Calculations on Co4CuAgAl4 [Pm] with PBEsol+DMFT yield a largest long-lived d-shell local moment in the paramagnetic state of 0.475 μB, a largest equal-time local magnetic moment of any d shell of 1.482 μB and a quasiparticle mass renormalisation of 1.692.
Calculations on Y3Co2Zn [P4/mmm] with PBEsol+DMFT yield a largest long-lived d-shell local moment in the paramagnetic state of 0.516 μB, a largest equal-time local magnetic moment of any d shell of 1.530 μB and a quasiparticle mass renormalisation of 1.933.
Calculations on PdPt3 [I4/mmm] with PBEsol+DMFT yield a largest long-lived d-shell local moment in the paramagnetic state of 0.079 μB, a largest equal-time local magnetic moment of any d shell of 0.788 μB and a quasiparticle mass renormalisation of 1.027.
With PBEsol+DMFT, we obtain for BaCo2B2 [I4/mmm] a largest long-lived d-shell local moment in the paramagnetic state of 0.080 μB, a largest equal-time local magnetic moment of any d shell of 1.396 μB and a quasiparticle mass renormalisation of 1.175.